compound, symmetry, system, method, remark, substitution energy [eV]
ordered Sb2S0.5Te2.5, -, "Bi-for-Te substitution (BiTe) (site 3 of 3) in a sheet, 1 in 10", DFT-LDA, doubtful: it includes the strain energy of another functional's geometry, 1.19
KTO, C2/m, "Hf-for-Ta substitution (HfTa), 1 in 6", PET-OMat-S (machine-learned potential), -, 0.29
HfPdNiAl, P63mc, "Au-for-Ni substitution (AuNi), 1 in 8", HSE, -, -0.04
HfZrB4, P6/mmm, "Ti substituting for Zr, 1 in 4", GGA-PBEsol, -, 0.28
ordered Ga0.625Al0.375P, Cm, "N-for-P substitution (NP) (site 4 of 8), 1 in 16", PET-OMat-S (machine-learned potential), -, 0.73
Sc6Si2C, Fm-3m, "Hf substituting for Sc, 1 in 24", r²SCAN, -, 0.42
Ni2AlO4, I41/amd, "Si-for-Al substitution (SiAl), 1 in 4", r²SCAN, -, -0.55
Au7Cu2, P-62m, "Zn-for-Au substitution (ZnAu) (12-fold site), 1 in 21", r2SCAN+rVV10, doubtful: it includes the strain energy of another functional's geometry, -0.59